1. reaction of adsorbed Ir(acac)3 with adsorbed O to Ir(acac)2* + CH<sub>3</sub>C(O)<sub>2</sub>CHC(CH<sub>3</sub>)O* on Ir(100), acac: acetylacetonate: r2SCAN+rVV10//rev-vdW-DF2 (remark: the same calculation in rev-vdW-DF2 missed its lab check; the saddle is only one stage's, and another may be higher; DFT didn't follow the whole path) activation barrier with respect to the separately adsorbed reactants 1.55 eV
2. the reaction Rh(cod)(Cp)* + O* → Rh(cod)* + cyclo[CH(O)CHCHCHCH]* on Rh(100), cod: 1,5-cyclooctadiene: RPBE//rev-vdW-DF2 (remark: the path may rise further; the barrier may be too low, as DFT didn't follow the whole path; only an estimate, as no saddle converged) activation barrier with respect to the separately adsorbed reactants 0.54 eV
3. reaction WH2Cp2* + O* → WH2(cyclo[CCHCHCHCH])(Cp)* + OH* on W(110): rev-vdW-DF2 (remark: this method missed its lab check; an adsorbate's ring lies on the surface, and has nearly left its metal) activation barrier with respect to the separately adsorbed reactants 1.52 eV
4. the reaction Mo(CH2CHCH2)Cp(CO)2* + O* → Mo(CH2CHCH)Cp(CO)2* + OH* on Mo(110) precovered with 9.1 O per nm², 1.75 nm² cell: rev-vdW-DF2 (remark: this method missed its lab check on clean surfaces' barriers; the layer rearranges into a higher form than its reference, and a lower one may exist) activation barrier with respect to the separately adsorbed reactants 1.62 eV
5. RuCl2(CO)3* + Al* → RuCl(CO)3* + AlCl* over Ru(0001) at an Al precoverage of 13.2 per nm², 1.59 nm² cell: rev-vdW-DF2 (remark: this method missed its lab check on clean surfaces' barriers; an adsorbed state may be short-lived; it may split as it lands; the surface itself rearranges; the search may have missed a lower arrangement of the layer; only an estimate, as no saddle converged) activation barrier with respect to the separately adsorbed reactants 0.22 eV
6. reaction ZrCp2Cl2* + AlCl3* → ZrCp2Cl* + AlCl4* on Al-terminated D023-ZrAl3(110): rev-vdW-DF2 (remark: this method missed its lab check; a lower minimum lies just before the saddle; only an estimate, as no saddle converged; further bonds break past the saddle) activation barrier with respect to the separately adsorbed reactants 0.46 eV